Y₂Si₂O₇ in the amorphous state, reaction Si-O + H2O → Si-OH + H-O of one molecule with one Si-O bond, at one 1.64 Å bond picked as typical, with the attacked Si bonded to 4 O, and the leaving O to 1 Si and 2 Y at angles of 97° and 124° to the bond, at the transition state; r²SCAN+rVV10 (remark: a learned potential made the glass; other bonds change too; the highest of 2 saddles; a higher saddle may lie on the way); atoms-in-molecules (AIM) charge on the Si undergoing attack: 3.20 e; Bader charge of the leaving oxygen: -1.51 e; net Bader charge on the reacting molecule's O: -1.37 e; net Bader charge on the transferring H: 0.69 e